Compound, Space group, System, Functional, Volume [Å³ per atom]
C6H10S2, P21/c, -0.75% biaxial strain in the (001) plane, rVV10, 10.4